Calculated properties

[HSE06] bixbyite In2O3, (Ga_In–N_O) defect complex, lowest-energy structure taken separately for each charge (remark: the supercell may bias an open shell's anisotropy; not checked against measurements): P_min (q = 0), lowest principal value of the elastic dipole tensor P_ij (P > 0 for expansion) = -8.1 eV, intermediate eigenvalue of the elastic dipole tensor in charge state 0 (positive for lattice expansion) = -6.7 eV, maximum eigenvalue of the elastic dipole tensor P_ij for q = 0 (positive = expansive) = -3.6 eV
[rev-vdW-DF2] the reaction Co(CO)4* → Co(CO)3* + CO* on Si-terminated CoSi2(111) precovered with 8.1 Cl per nm², 1.12 nm² cell (remark: this method missed its lab check on clean surfaces' barriers; the surface itself rearranges): activation barrier relative to the adsorbed reactant = 1.20 eV, transition-state energy referenced to the vapour-phase reactant = 0.86 eV
[r²SCAN ΔSCF on r²SCAN+rVV10 geometries] bare Co(0001) slab, surface Co atom (bonded to 9 Co, and to Al and Cl of the adsorbate; 0.1 Å above the adsorbate-free surface's top heavy atom) beside the adsorbed product of the step AlCl3 → AlCl2* + Cl*, adsorption density 1.19 nm⁻² (remark: its lab check passed, but had no case like this; its calibration, in a metal, may not carry over; the product may have lower forms; about the mean of a spin-split line): E_B(Co 2p3/2) (E_F = 0, calibrated to one experimental line) = 778.27 eV
[r2SCAN] HfZrO4 (Pc), Sc on Hf's site next to a vacancy of O, on the O site with 2 Hf + 1 Zr neighbours at a mean 2.11 Å, net spin 1 μB at charge +2 and 0 μB at charge +1 (remark: one charge would lose its carrier to a band; such barriers missed their lab check, and real ones can be far lower): height of the crossing point above the initial-state minimum in the configuration coordinate diagram, electron capture at q = +2 = 2.40 eV
[HSE06 on r²SCAN geometries] interstitially incorporated Mo in amorphous GeS2, ensemble mean over amorphous models, lowest-energy site in each (remark: not checked against measurements; a learned potential made the glass; the guest binds to a flaw of the glass in some cells): (1+/0) level relative to the valence band maximum = 0.82 eV
[LAK on r²SCAN geometries] gallium zinc oxide (amorphous, 1 Ga per 2 Zn), Zn atom (bonded to 4 O; 3.27 Å from the defect) at an O vacancy with one H 3.9 Å away (charge -1; as H on metal; the missing O was bonded to 4 Zn; the metals nearest to the vacant site are Zn at 1.6 Å, Zn at 1.8 Å, Zn at 1.9 Å, Zn at 2.1 Å and Zn at 2.9 Å) (remark: such values missed their lab check; a learned potential made the glass; it may ionize in a larger cell; metals trap two of the electrons, and in HSE06 such forms are almost never as stable as charge +1): QCC C_Q for Zn-67 = -7.9 MHz
[PBE0-D3(BJ)//ωB97X-D3(BJ)] gas-phase ligand exchange Ru(CH3)Cp(CO)2 + AlCl3 → Ru(CH3)Cl(CO)2 + AlCpCl2 (remark: not checked against measurements): molar reaction enthalpy Δ_rH at T = 298 K = 155.4 kJ/mol
[r2SCAN] cubic W (Im-3m, #229), substitutional Cr solute on the W site at a coherent (112) twin boundary: magnetic moment of Cr at the site nearest the fault plane = 1.51 Bohr magnetons
[r²SCAN on HSE06 geometries] GaAs, Fe_i center, charge +1, spin 3/2, about C3v symmetry, nucleus: As with 4 Ga at 2.47 to 2.53 Å and 1 Fe at 2.78 Å, 2.78 Å from the atom with the most spin, mean of 3 alike: arsenic-75 quadrupolar coupling constant C_Q = 22.2 MHz, net unpaired spin inside the atomic Voronoi polyhedron = 0.020 electrons
[r²SCAN-D4/SMD//B3LYP-D4] Ga–P bond oxidation in Ga(OH)2(H2O)-PH2 (GaP cluster model) by aqueous H2O2, additional explicit waters: none, etchant: 1 mol/L, oxidation mechanism: stepwise (remark: this method missed its lab check; the change with temperature is unreliable; B3LYP-D4 and ωB97M-V disagree, so the saddle may be misplaced; the metal has fewer neighbors than in many solids, so may react far more easily than its film; the metal may hold too few waters; ωB97M-V's barriers on metals are below measured ones): log10 of the Eyring rate constant per bond (s⁻¹) at 80 °C and 1 M etchant = 1.8
[RPBE//rev-vdW-DF2] the reaction Cu(Me-amd)* → Cu* + Me-amd* on Al/Cu-terminated η2-CuAl(001) (axes b < c < a), Me-amd: N,N'-dimethylacetamidinate (remark: this method puts whole depositions too far uphill): reaction energy relative to isolated adsorbed species, without coadsorbate interactions = -0.51 eV
[HSE06] MgO, (N_O–H_i) defect complex, charge +1, spin 1/2, about Cs symmetry, nucleus: O with 6 Mg at 2.10 to 2.16 Å and 1 H at 2.15 Å, 2.91 Å from the atom with the most spin, mean of 2 alike: isotropic hyperfine interaction with the oxygen-17 nucleus = -2.47 MHz, anisotropic part b of the ¹⁷O hyperfine interaction (A∥ = a_iso + 2b) = -3.91 MHz, ¹⁷O quadrupole coupling constant = 0.74 MHz, η_Q = 0.69, net unpaired spin inside the atomic Voronoi polyhedron = 0.021 electrons, p contribution to the site's PAW-sphere spin magnetisation = 0.018 electrons
[HSE06] near-interfacial O_i defect in a heterostructure of a-Al2O3 on bixbyite In2O3(001), 7.5 Å into the bixbyite In2O3 from interface 1, bonded to 1 In + 2 O at charge +2, bonded to 4 In at charge -2 (remark: one site in one model; the defect moves or rebonds away from this site; its depth differs with its charge): integrated spin density in charge state -2 = 0.00 Bohr magnetons, shortest bond length of the O atom, to In, charge state -2 = 2.056 Å, IAO partial charge on O (charge state -2) = -0.82 e
[binary-encounter-Bethe (BEB) theory on G0W0 levels//ωB97X-D3(BJ)] gaseous [InI3]2, name: indium triiodide dimer (remark: this method missed its lab check): peak electron-impact total ionization cross section (TICS) = 40.0 Å²
[B3LYP-D4/C-PCM] initial intermediate in aqueous-phase Ta–O bond breaking by HF in the TaO(OH)2–OTaO(OH)2 cluster model of Ta2O5, 6 further explicit waters, etchant at 1 mol/L, a path on which the metal first binds the new group; at this point: with the bond whole and a new group other than water on the metal: Ta–O distance to the leaving group = 1.906 Å, interatomic distance between Ta and F in the new bond = 1.971 Å, bond angle between the newly attached and departing groups = 163 degrees
[PBEsol] rs-ZnO (16-f.u. supercell, 4 Zn replaced with Be), one SQS realization, zero-stress geometry, s.g. P1, a ≤ b ≤ c in pseudocubic notation (remark: the same calculation in r2SCAN+rVV10 missed its lab check; the rock-salt cell is probably only metastable; the rock-salt cell is far from its ideal form; functionals give different forms of the rock-salt cell): a-axis soft-mode frequency = 54 cm^-1, soft-mode frequency along the b axis = 66 cm^-1, soft-mode frequency ω_s in the c direction = 54 cm^-1, relative contribution of the soft mode to the lattice dielectric constant along a = 0.17, soft-mode fraction of the ionic dielectric tensor component ε_ion,bb = 0.31, soft-mode fraction of the ionic dielectric constant along c = 0.15
[r²SCAN+rVV10] (101) surface of α-cristobalite SiO2 with 4.9 Q³ silanols/nm², band of the antisymmetric Si-H stretch of SiH2 bonded to Cl and O (one mode per cell) at the reacting site after the step O-SiMe3* + SiH2Cl2 → O-SiH2Cl* + SiMe3Cl (earlier: SiMe3(NMe2) binds at O-H and loses NMe2 as HNMe2), cell area 1.6 nm² (remark: such values missed their lab check in r2SCAN+rVV10; the product may have lower forms): harmonic wavenumber = 2272 cm^-1, Morse-corrected vibrational frequency = 2194 cm^-1, harmonic wavenumber with deuterium substituted for hydrogen = 1645 cm^-1
[r²SCAN+rVV10 on rescaled PBEsol geometries] MoSi2, crystal surface cut parallel to the (3 3 -2) plane, unreconstructed (110)-vicinal surface, C11b structure, PBEsol ground-state step termination at mid-range chemical potentials, 5-fold coordinated Si as least coordinated atom, Δn(Si) = +1 per period (remark: not checked against measurements): surface formation energy (chemical potentials midway between the pure elements' limits) = 2.61 J/m^2
[HSE06 on r²SCAN+rVV10 geometries] Sr-substituted Pbca ZrO2 (antipolar orthorhombic), Sr/(all cations) = 6.25%, compensating O vacancy site fraction = 3.12%, epitaxially strained to the (111) plane of the polar phase at 0% biaxial strain, in its own lowest-energy orientation, single Zr30Sr2O62 SQS (remark: not checked against measurements): theoretical band-gap energy (counting any defect levels) = 5.28 eV
[rev-vdW-DF2 on r²SCAN+rVV10 geometries] amorphous GeSe2, one HF molecule, at one cell's bottleneck, in a ring of 13 Ge and 13 Se atoms, centred 2.9 Å from the nearest atom of the undisturbed glass, closest contact H to Se 2.40 Å (remark: not checked against measurements; a learned potential made the glass): bottleneck energy of the easiest permeation path through the glass, relative to the permeant in vacuum = -0.14 eV, E_a for diffusion (highest transition state on the easiest route through the glass vs. the most stable site) = 0.38 eV
[RPBE on rescaled r²SCAN geometries] cubic CoSi (P213, #198), freestanding (111) thin film (t = 0.76 nm), non-symmetric slab of 12 atomic layers, top terminated by Co at 0.71 Å above the next Si plane, ordered N adsorbate layer at 3 atoms/nm² on that face, 300 K, conduction along [10-1] (remark: not checked against measurements; functionals differ widely on its moments): Sharvin conductance per unit width with E_F shifted by -0.2 eV = 1.56 G₀/nm, Sharvin conductance per unit width with E_F shifted by -0.1 eV = 2.01 G₀/nm, Sharvin conductance per unit width with E_F shifted by +0.1 eV = 2.67 G₀/nm, Sharvin conductance per unit width with E_F shifted by +0.2 eV = 2.13 G₀/nm
[PBEsol ΔSCF on r²SCAN geometries] 4H-SiC (P63mc, #186), (Al_Si–Cl_C) defect complex, 4H polytype, charge +2, on the Si site with 4 C at 1.88 to 1.89 Å and the C site with 4 Si at 1.89 Å, atom: Cl with 3 Si at 2.27 Å and 1 Al at 2.38 Å, part of the defect (remark: such values missed their lab check, which had only other elements): Cl 2p XPS chemical shift vs. Cl on the C site (q = +3) = -0.38 eV
[ωB97X-D3(BJ)] ligand-exchange pathway from ScH2Cl + AlH3 to ScH3 + AlH2Cl in the gas phase: length of the newly formed Sc–H bond in the first product = 1.82 Å, Mayer bond index for the Sc-H bond formed in the first product = 0.96, Hirshfeld partial charge on the Sc atom of the first product = 0.73 e, length of the newly formed Al–Cl bond in the second product = 2.10 Å, Mayer bond order between the newly bonded Al and Cl atoms in the second product = 1.18, q_Hirshfeld(Al) in product 2 = 0.52 e
[r2SCAN] indium gallium oxide (amorphous, 1 In per 5 Ga), O atom (neighbours Ga at 1.79 Å (which has 4 O), Ga at 1.84 Å (4 O), Ga at 1.95 Å (6 O); 3.03 Å from the defect) at an O vacancy holding one H (charge +1; as H on metal; the missing O was bonded to 4 Ga; nearest metals Ga at 1.9 Å, Ga at 2.1 Å, Ga at 2.5 Å, Ga at 2.7 Å and Ga at 3.0 Å) (remark: such values missed their lab check; a learned potential made the glass; the structure isn't a minimum in HSE06; includes a lasting rearrangement of the glass): oxygen-17 quadrupolar coupling C_Q = 5.33 MHz, asymmetry parameter η of the electric field gradient tensor = 0.48
[binary-encounter-Bethe (BEB) theory on G0W0 levels//ωB97X-D3(BJ)] gaseous W(OH), name: hydroxotungsten (remark: not checked against measurements; a ground state's spin is unsure): peak electron-impact total ionization cross section (TICS) = 9.19 Å², peak position of the electron-impact ionization cross section = 61 eV
[HSE06 on r²SCAN geometries] a-In–Ga–Zn–O with cation ratio In:Ga:Zn = 3:1:2, O atom (bonded to 1 In, 1 Ga and 2 Zn; 3.45 Å from the defect) at an O vacancy with one H 2.3 Å away (charge -1; as H on metal; the missing O was bonded to 3 In and 1 Ga; the metals nearest to the vacant site are Ga at 1.8 Å, In at 2.1 Å, In at 2.3 Å, In at 2.7 Å and Zn at 3.0 Å) (remark: such values missed their lab check; a learned potential made the glass; the structure isn't a minimum in HSE06; it may ionize in a larger cell; metals trap two of the electrons, and in HSE06 such forms are almost never as stable as charge +1): oxygen-17 quadrupolar coupling C_Q = -2.45 MHz
[DD-PBE0 on HSE06 geometries] hexagonal BN, (O_N–O_N) defect complex, at the measured lattice, charge +1, spin 1/2, about Cs symmetry, nucleus: N with 3 B at 1.45 Å, 3.9 Å from the atom with the most spin, mean of 2 alike: a_iso(¹⁴N) = 0.61 MHz, axial part b of the ¹⁴N hyperfine interaction (A∥ = a_iso + 2b) = 0.17 MHz, e²Qq/h (¹⁴N) = -0.06 MHz, net unpaired spin inside the atomic Voronoi polyhedron = 0.002 electrons
[LDA] monoclinic HfO2 (P21/c) with La at 12.5% of the cation sites filling adjacent cation planes successively, the planes normal to the polar phase's a axis, and vacancies on 3.12% of the O sites compensating the dopant charge, unstrained Hf28La4O62 supercell: average clamped static dielectric constant = 19.0, lowest eigenvalue of the clamped static dielectric tensor = 15.8, intermediate principal component of the static permittivity tensor (clamped) = 19.9, maximum principal value of the clamped static dielectric tensor (constant strain) = 21.2
[PBEsol] rutile SnO2 (P42/mnm, #136), C_O center, q = -1, spin S = 1/2: smallest eigenvalue of the on-site force-constant matrix of C = 3.7 eV/Å², on-site force constant of C along the intermediate principal axis = 19.4 eV/Å², on-site spring constant k_max of carbon in the direction of greatest stiffness = 30.9 eV/Å²
[RPBE on rescaled r²SCAN geometries] orthorhombic NiSi (Pnma, #62), P_i center, P at its most stable position, relative to P2 gas (remark: not checked against measurements; the lowest interstitial has a host atom off its site, which may take a high barrier to reach; in the undisturbed crystal it would dissolve less, bind to vacancies much more strongly and perhaps move faster): solution energy without ZPE correction = 1.87 eV, E_sol incl. r2SCAN ZPE = 1.91 eV
[LDA] polar orthorhombic (Pca21) Hf0.5Zr0.5O2, (101) film at -1% biaxial strain, one quasi-random Hf16Zr16O64 cell, uniform polarization reversal with the polar and spacer layers swapping roles (remark: the same calculation in r2SCAN+rVV10 missed its lab check; real films switch at far lower fields): E_c,int from the path's maximum slope, forward direction = 15.2 MV/cm, homogeneous-switching coercive field from the path's steepest slope, backward = 16.5 MV/cm
[r2SCAN] indium gallium oxide (amorphous, 1 In per 1 Ga), O atom (bonded to 3 Ga; 2.91 Å from the defect) at interstitial H (charge -1; as a hydroxyl; nearest metals Ga at 2.3 Å, Ga at 2.6 Å, In at 2.6 Å, Ga at 2.7 Å and In at 2.7 Å) (remark: not checked against measurements; a learned potential made the glass; metals trap two of the electrons, and in HSE06 such forms are almost never as stable as charge +1; includes a lasting rearrangement of the glass; without the cell's charged background, about 0.2 eV higher per unit of positive charge; with the core hole its sign may differ): initial-state O 1s core-level binding energy shift relative to the O average in the defect-free film = 0.45 eV, O 1s binding energy shift in the initial-state approximation, relative to the same atom without the defect = 0.69 eV